DFT results

H-transfer step from adsorbed CH3CH(CH3)NCH2 to the Ni(111) surface, CH3CH(CH3)NCH2* → CH3CH(CH3)NCH* + H*
functional: RPBE//rev-vdW-DF2
E_a from the adsorbed reactant: 0.27 eV
transition-state level on the energy profile, with the gas-phase reactant as zero: 0.16 eV

amorphous ternary oxide containing indium and gallium in a mole ratio of 3 to 1, hydroxyl's O at interstitial H (charge +1)
functional: HSE06 ΔSCF on r²SCAN geometries
remark: a learned potential made the glass; without the cell's charged background, about 0.2 eV higher per unit of positive charge; some sites aren't minima in HSE06; some sites include a lasting rearrangement of the glass
ΔE_B(O 1s) relative to the O average in the defect-free film (mean of 16 sites): 1.59 eV
O 1s BE shift vs. the defect-free film's O mean (lowest of 16 sites): 1.03 eV
ΔBE(O 1s) relative to the O mean in the defect-free film (max of 16 sites): 2.22 eV
O 1s core-level binding energy shift relative to the O average in the defect-free film, averaged over the 4 sites bonded to 2 In and 1 Ga: 1.63 eV
mean O 1s core-level binding-energy shift over the 9 sites bonded to 3 In (relative to the O mean in the defect-free film): 1.52 eV

non-crystalline In–Ga–Zn oxide with [In]:[Ga]:[Zn] = 1:3:2, O atom (bonded to 1 In, 1 Ga and 1 Zn at 1.83 to 2.05 Å), defect-free, quenched sample 1
functional: r²SCAN
remark: such values missed their lab check; a learned potential made the glass
¹⁷O quadrupole coupling constant (C_Q): 5.37 MHz
η (EFG): 0.67

diamond (carbon), Ga_C, net spin 1 μB at charge 0 and 0 μB at charge -1
functional: r²SCAN
remark: such energies were too low in their lab check
classical (Franck-Condon) emission energy for radiative electron capture at charge 0: 3.51 eV
vertical photoionization energy for electron emission from charge state -1: 3.77 eV
classical (Franck-Condon) emission energy for radiative hole capture at charge -1: 0.59 eV
E_opt (vertical), hole photoionization to the valence band from charge 0: 0.85 eV

isolated Kr⁰–Tl⁰ atom pair, lowest electronic state found, head-on collision, by centre-of-mass energy
functional: scalar-relativistic MP2
remark: not checked against measurements
distance of closest approach at 300 eV: 0.970 Å
distance of closest approach at 1000 eV: 0.718 Å
distance of closest approach at 3000 eV: 0.522 Å

gaseous RuH2, name: ruthenium dihydride
functional: ωB97M-V//ωB97X-D3(BJ)
remark: the singlet is spin-contaminated, so the true gap is probably about twice this
triplet-to-singlet electronic energy change: 0.32 eV

RhSi (Pnma), 0.2 at.% excess Rh
functional: PBEsol + transition-state theory with r²SCAN vibrations
remark: the same calculation in r2SCAN missed its lab check on diffusion in compounds; a lower path may exist
Arrhenius activation energy of the c-axis mass-transport diffusion coefficient of Rh (not the tracer coefficient) at 300 °C: 1.80 eV
log10 D_Rh (cm²/s) at 100 °C, ∥ c, net transport, not tracer: -30.2
log10 D_Rh (cm²/s) at 300 °C, ∥ c, net transport, not tracer: -21.7
log10 D_Rh (cm²/s) at 400 °C, ∥ c, net transport, not tracer: -19.4

Mo substituting for Si at the asymmetric 60° grain boundary (-9 3 4)/(-5 -1 20) in C11b MoSi2, lowest arrangement found, 6.63 antisite atoms per nm²
functional: PBEsol
remark: not checked against measurements; a lower structure may exist
mean energy change per antisite atom on segregation from a substitutional site in bulk MoSi2 (negative if bound): -3.27 eV